Simulation summary

Compound, System, Method, Result
intermediate of the gas-phase abstraction Ta(CH3)3Cl2 + SiCl3 → Ta(CH3)3Cl + SiCl4, "doublet, with both the old and the new bonds, off the path", ωB97X-D3(BJ), Ta-Cl distance (bond that the reaction breaks) 2.57 Å; Ta-Cl Mayer bond order (bond that the reaction breaks) 0.53; Si-Cl distance (bond that the reaction forms) 2.28 Å; Si-Cl Mayer bond order (bond that the reaction forms) 0.70
the gas-phase protolysis TaHCl4 + H2 → TaH2Cl3 + HCl, -, ωB97X-D3(BJ), Ta-Cl distance (reacting bond in the first reactant) 2.27 Å; Ta-Cl Mayer bond order (reacting bond in the first reactant) 1.20; Hirshfeld charge on the Ta in the first reactant 0.58 e; H-H distance (reacting bond in the second reactant) 0.76 Å; H-H Mayer bond order (reacting bond in the second reactant) 1.00